pyrochlore Y2Mo2O7, -1% biaxial strain in the (001) plane; PBEsol; magnetic moment: 0.4 Bohr magnetons per atom
NbMn2Ga (space group Fm-3m); MACE-MPA-0 (machine-learned potential); bulk modulus: 173 GPa
OsP (space group Pnma); r²SCAN; D(E) averaged from about 0.4 eV below to about 0.4 eV above EF: 0.594 states/eV per atom
BaPdS2 (space group Cmcm), -3% biaxial strain in the (001) plane, other dimensions held; HSE06 (remark: doubtful); hole effective mass (harmonic mean over directions): 1.399 m_0
NaCdPbSb (space group F-43m); vdW-DF3-opt2; mean atomic volume: 28 Å3/atom
Ti3Cu (space group Pm-3m); MACE-MPA-0 (machine-learned potential); min. optical phonon freq. at Γ (imag. as negative): 128.4 cm-1
LaCoPb (space group P4/nmm); PBEsol; min. optical phonon freq. at Γ (imag. as negative): 41.84 cm-1
CrPtF6 (space group P-31c), on the lattice of CoPtF6; r2SCAN+rVV10; maximum site-projected spin moment: 2.560 μB
MgZnV2O6 (space group Amm2), spins up-up-down; HSE06; calculated VBM–CBM gap: 4.0 eV
BaCaMnO4 (space group I4mm), +1.5% uniaxial strain along [001]; PBEsol; magnetic moment: 0.0 Bohr magnetons per atom
FePtPd2 (space group P3m1), spins up-up-down-down; MS-B86bl; magnetic moment: 0.0 Bohr magnetons per atom
Au2Nb2SeS5 (space group Cm); SevenNet-0 (machine-learned potential) (remark: without LO-TO splitting); highest phonon wavenumber at q = 0 (without LO–TO splitting): 348 cm-1
Y5NbZn6 (space group Immm); PBEsol; mean atomic volume: 20 Å3/atom
Ag5CoAl4 (space group P4/mmm); r²SCAN; magnetic moment: 0.2 Bohr magnetons per atom
SnPt2SSe5 (space group P3m1), -1.2% biaxial strain in the (0001) plane; HSE06+D3; cell parameter a: 3.663 Å; c lattice constant: 17.19 Å; theoretical density: 7.779 g/cm3; average nearest-neighbour interatomic distance: 2.527 Å; smallest first-neighbour distance of selenium: 2.474 Å; longest Se bond length in the first coordination shell: 2.663 Å
ZrSn2S4Se2 (space group C2/m), +3% biaxial strain in the (001) plane; PET-MAD-S 1.6+D3(BJ) (machine-learned potential); ΔE vs. the undeformed cell: 17.52 meV atom⁻¹; average in-plane stress (σxx + σyy)/2 (tensile > 0): 3.775 GPa
Hf4ZrTiN4O6 (space group Cm), at 2 GPa; PBEsol; strong-absorption onset (α = 10 μm⁻¹): 2.622 eV; R at 589 nm: 22.34 %; index of refraction at 589 nm: 2.792; extinction coefficient κ (λ = 589 nm): 0.000; index of refraction at 193 nm: 2.348; extinction coefficient κ (λ = 193 nm): 1.395
Cd2Bi2O7 (space group C2/m); MS2; median of the optical transition energies: 2.698 eV
CrAl4 (space group I4/m), spins ferromagnetic; PBEsol; magnetic moment: 0.1 Bohr magnetons per atom
Cu6AlGaPtO8 (space group F-43m); EV93; calculated VBM–CBM gap: 0.0 eV
rhombohedral LaCuO3, -0.5% biaxial strain in the (0001) plane; PBEsol+DMFT; largest local d moment surviving at long times in the paramagnet: 0.101 μB; largest instantaneous d-shell magnetic moment: 0.941 μB; QP mass enhancement: 1.314
Ti3NbC2N2 (space group R-3m), at 12 GPa; r²SCAN; mean atomic volume: 10 Å3/atom
A15 V3Au, -0.75% biaxial strain in the (111) plane; PBEsol; D(E) averaged from about 0.2 eV below to about 0.2 eV above EF: 1.737 states/eV per atom; ΔE vs. the undeformed cell: 1.033 meV atom⁻¹; average in-plane stress (σxx + σyy)/2 (tensile > 0): -1.742 GPa
Cu4InSn2Sb (space group Pmm2); PET-OMat-S (machine-learned potential); bulk modulus: 72 GPa